Computed values

When Al diffusion along the coincidence interface of Rh(111) with Al-terminated α-Al2O3(0001) (3:1 coincidence cell, rotation angle 30°, Al2O3 strained by -2.2% and -2.2%) is calculated with r2SCAN (remark: this method missed its lab check; an idealized interface; the cell's two interfaces act on each other across the thin layer), the activation enthalpy of diffusion in the [-101] direction, including any defect formation enthalpy is 1.97 eV, the activation enthalpy of diffusion in the [1-21] direction, including any defect formation enthalpy is 1.97 eV, the activation energy in the easiest direction minus the bulk value is -1.50 eV and the lowest grain-boundary diffusion activation energy relative to bulk, including the segregation energy is -1.89 eV.

We ran r²SCAN+rVV10 on the removal of one surface atom as CI4(g) on 4H-SiC(000-1) surface with every top-layer C capped by one H, after 12.2 H per nm² are exchanged for I (cell area 0.98 nm²) (remark: not checked against measurements; a rebuilt layer, which a real surface needn't reach; an upper bound; on the hexagonally stacked one of this polytype's two terraces) and found that its ΔE_rem (minimum over sites found, any ligands supplied by the surface) is 6.62 eV.

When the Mg–Si complex (Mg(Hf)–Si(Hf)) in m-HfO2 (charge -1, spin 1/2, about C1 symmetry, nucleus: O with 1 Si at 1.83 Å and 2 Hf at 2.10 to 2.11 Å, 2.47 Å from the atom with the most spin) is calculated with r²SCAN on HSE06 geometries (remark: this charge is never the stable one; in a test radical the isotropic part was over 25% off the all-electron value), the ¹⁷O isotropic hyperfine coupling constant is -4.53 MHz and the ¹⁷O dipolar hyperfine coupling T (A∥ = a_iso + 2T) is -4.15 MHz.

When the F–Y complex (F(O)–Y(Al)) in α-Al2O3 (charge 0, spin 1/2, about C1 symmetry, nucleus: F with 2 Al at 1.72 to 1.86 Å and 1 Y at 2.12 Å, part of the defect, 2.12 Å from the atom with the most spin) is calculated with HSE06 (remark: this charge is never the stable one; in a test radical the isotropic part was over 25% off the all-electron value), the principal fluorine-19 hyperfine coupling closest to zero is 468 MHz, the ¹⁹F hyperfine A-tensor eigenvalue with the second-largest absolute value is 473 MHz, the ¹⁹F principal hyperfine coupling constant (largest in magnitude) is 715 MHz and the core contribution to the ¹⁹F Fermi-contact hyperfine coupling is -44.5 MHz.

When the Li–Li complex (Li(Ga)–Li(i)) in wurtzite GaN (P6_3mc) (charge 0, spin 1/2, about Cs symmetry, nucleus: N with 3 Ga at 1.94 to 1.97 Å and 1 Li at 1.96 Å, with the most spin) is calculated with PBEsol on HSE06 geometries, the isotropic ¹⁴N hfcc is 12.6 MHz, the nitrogen-14 anisotropic hyperfine parameter (A∥ − a)/2 is 20.4 MHz, the ¹⁴N NQCC is 1.40 MHz and the spin-up minus spin-down electron count in the atom's Voronoi cell is 0.435 electrons.

When BP (F-43m) with 3.12% of the B atoms replaced by C (1.3×10²¹ cm⁻³) (neutral dopants in a periodic supercell, undoped r2SCAN lattice parameters, without SOC) is calculated with HSE06 on r²SCAN geometries (remark: not checked against measurements), the doping-induced shift of the lowest level of the split conduction band edge is -0.175 eV, the spectral weight of the lowest level formed by splitting of the conduction band edge Ec is 78 %, the ΔE of the second-lowest split CBM level (doped minus undoped) is 0.047 eV and the spectral weight of the second-lowest level of the split conduction band edge is 15 %.

We ran DD-PBE0 on HSE06 geometries on the Zn–Cr complex (Zn(Si)–Cr(i)) in diamond cubic Si (charge -1, spin 5/2, about C3v symmetry, nucleus: Zn with 4 Si at 2.28 to 2.45 Å and 1 Cr at 2.48 Å, part of the defect, 2.48 Å from the atom with the most spin) and found that its ⁶⁷Zn quadrupolar coupling constant CQ is -26.2 MHz and its spin-up minus spin-down electron count in the atom's Voronoi cell is 0.057 electrons.

When an O atom (bonded to 2 In and 1 Ga; 2.63 Å from the defect) at an O vacancy (charge +2; the missing O was bonded to 1 In and 2 Ga; nearest metals Ga at 1.8 Å, In at 2.1 Å, Ga at 2.6 Å, Ga at 3.2 Å and In at 3.3 Å) in amorphous In-Ga oxide (In:Ga = 1:2) is calculated with r2SCAN (remark: not checked against measurements; a learned potential made the glass; includes a lasting rearrangement of the glass; without the cell's charged background, about 0.2 eV higher per unit of positive charge; with the core hole its sign may differ), the initial-state O 1s binding energy relative to the average for oxygen in the defect-free film is -0.05 eV and the O 1s binding energy shift without final-state effects, relative to the same atom in the absence of the defect is 0.24 eV.

We ran RPBE//rev-vdW-DF2 on CH3C(CH3)NCHCH* dissociation to CH3CCH3* + CHCHN* on NiAl(100)-Al and found that its forward barrier Ea,fwd, referenced to the adsorbed reactant is 1.02 eV.

When the Zr–Zr complex (Zr(Si)–Zr(Si)) in alpha-quartz SiO2 (net spin moment: 0 μB for charge 0, 1 μB for charge -1, metastable defect configuration for charge -1) is calculated with HISS (remark: the same atoms are lower as another defect; the pair isn't bound at some charges; one vibration describes it poorly; such barriers missed their lab check, and real ones can be far lower), the classical electron-capture energy barrier from the crossing of the configuration-coordinate curves, initial charge 0 is 0.09 eV and the nonradiative electron capture barrier in the Marcus approximation, charge state 0 before capture is 0.06 eV.

We ran binary-encounter-Bethe (BEB) theory on Hartree-Fock orbitals with an ωB97M-V threshold on gaseous BMe2(tBu) (name: (tert-butyl)dimethylborane) (remark: not checked against measurements) and found that its k_ion (Maxwellian electrons, kBT = 2 eV) is 2.8e-16 m³/s, its k_ion (Maxwellian electrons, kBT = 3 eV) is 2.7e-15 m³/s, its k_ion (Maxwellian electrons, kBT = 5 eV) is 2e-14 m³/s and its k_ion (Maxwellian electrons, kBT = 10 eV) is 1.2e-13 m³/s.

We ran HSE06 on interstitial H near the interface of SiO2 on relaxed Si0.25Ge0.75(001) (8.7 Å into the Si0.25Ge0.75 from interface 1, bonded to 1 Ge + 1 Si at charge +1, bonded to 1 Si at charge -1) (remark: one site in one model; its depth differs with its charge) and found that its spin-only total magnetic moment of the supercell, charge state +1 is 0.00 μ_B, its d_min of the H atom (bond to Si, q = +1) is 1.568 Å and its net atomic charge on the H atom from IAO population analysis, charge state +1 is -0.12 e.

When an ordered monolayer of the phosphonic acid C8H19O3P (R-PO(OH)2 → RPO3H* + H*, R = octyl, H* on a surface anion) on unpassivated (110) face of rutile-structured GeO2 is calculated with rev-vdW-DF2 (remark: this kind of calculation missed its lab check; sensitive to the slab's thickness; at one density or more, not every molecule is bonded to the surface; at one density or more, a proton has passed between the heads, so the equation gives their average form), the packing density with the lowest energy per molecule among 2.8, 3.74 and 4.2 is 2.80 molecules/nm².

When the etch step *OH + *OH → *O + H2O(g) (H2O forming from OH and a neighbouring OH; once the site has reacted with 2 HCl) on clean m-ZrO2(-111) (cell area 1.33 nm²) is calculated with HSE06-D3(BJ)//r²SCAN+rVV10 (remark: not checked against measurements; a better way to the gas may need less), the desorption energy of the product molecule is 1.89 eV.

We ran harmonic transition-state theory on RPBE//rev-vdW-DF2 on the reaction Mo((CH3)3CN)2(N(CH3)2)2* → Mo(CH3C(CH2)(CH3)N)((CH3)3CN)(N(CH3)2)2* + H* on Si-terminated tetragonal MoSi2(112) precovered with 4.8 CH3 per nm² (A = 1.65 nm²) (remark: the surface itself rearranges; the layer rearranges into a higher form than its reference, and a lower one may exist; may be too fast, as any rise to the separated fragments isn't counted; the reactant is unbound in this method, so this means little) and found that its log10 of the forward rate coefficient in s⁻¹ at 200 °C is -61.6, its log10 of the forward rate coefficient in s⁻¹ at 300 °C is -49.6 and its log10 of the forward rate coefficient in s⁻¹ at 400 °C is -41.2.

When a Zn atom (bonded to 4 O; to 5 O without the defect; 2.27 Å from the defect) at an O vacancy (charge 0; the missing O was bonded to 2 Ga and 2 Zn; nearest metals Zn at 1.5 Å, Ga at 1.5 Å, Zn at 2.3 Å, Ga at 2.3 Å and Ga at 3.5 Å) in amorphous In-Ga-Zn oxide (In:Ga:Zn = 1:3:2) is calculated with HSE06 on r²SCAN geometries (remark: such values missed their lab check; a learned potential made the glass; the sign means little, as η is near 1), the ⁶⁷Zn quadrupolar coupling constant C_Q is -17.4 MHz.

We ran HSE06 on r²SCAN geometries on Re-substituted β-Ga2O3 (C2/m, Re on Ga sites, Re/(Re+Ga) = 4.17 at.%, 1.6×10²¹ cm⁻³) (neutral dopant in a periodic supercell, site coordinated by 6 O, undoped r2SCAN lattice parameters, Cs site symmetry, without SOC) (remark: not checked against measurements) and found that its calculated host Eg without dopants is 4.149 eV.

When a Ru atom occupying a Zn lattice site (Ru(Zn)) in zincite (ZnO) (charge 0, spin 2, about Cs symmetry, nucleus: Zn with 4 O at 1.96 to 1.98 Å, 3.13 Å from the atom with the most spin, mean of 2 alike) is calculated with HSE06, the ⁶⁷Zn quadrupolar coupling constant CQ is 6.36 MHz, the asymmetry parameter η is 0.59, the spin-up minus spin-down electron count in the atom's Voronoi cell is 0.005 electrons, the l = 0 projected spin population in the atom's PAW sphere is -0.001 electrons and the atomic d spin population ρd (PAW sphere) is 0.004 electrons.

When Zr randomly substituted for Rh in Rh (Fm-3m) (concentration of 2.9 per 100 host sites) is calculated with PBEsol, the mass density is 12.5 g/cm³ and the ΔV/V0 vs. the defect-free crystal with equal site count (uncertainty ≥ 0.5 percentage points) is 1.3 %.

When the reaction H2O2* → 2 OH* on Ir(111) precovered with 1.9 (MeCp) per nm² (A = 1.61 nm²) is calculated with rev-vdW-DF2 (remark: this method missed its lab check on clean surfaces' barriers; no saddle was found on the path; the clean surface's cell may differ in width), the shift in the gas-referenced energy maximum of the proposed path relative to the clean surface is -0.11 eV.

When P at the Σ7 (321) symmetric tilt boundary with a [-111] tilt axis in fcc copper (replacing Cu, 4.18 solute atoms per nm²) is calculated with r2SCAN, the nearest-neighbour P–Cu spacing (minimum) is 2.27 Å, the net Bader charge of the P solute atom is -0.59 e and the normal expansion relative to the clean grain boundary is -0.04 Å.

We ran r²SCAN-D4//ωB97X-D3(BJ) on the gas-phase dissociation ScCl3(NMe3) → ScCl2(NMe3) + Cl (remark: not checked against measurements) and found that its ΔE_diss(0 K) is 5.44 eV.

When SiGe (F-43m) with 6.25% of the Si atoms replaced by Be (1.5×10²¹ cm⁻³) (non-SOC calculation, ordered alloy host at its undoped r2SCAN lattice constants, periodic neutral impurity array) is calculated with r2SCAN (remark: the same calculation in HSE06 missed its lab check), the optical effective mass of holes m*_opt is 0.394 m_e and the intraband plasma frequency is 3.20 eV.

We ran r²SCAN on r²SCAN+rVV10 geometries on one Xe atom in amorphous TiSi2O6 (remark: not checked against measurements; a learned potential made the glass; in some cells counted from a lower form of the glass) and found that its energy of solution at the energetically preferred site (w.r.t. the free gas, negative means bound, median of 5 model cells) is 0.14 eV.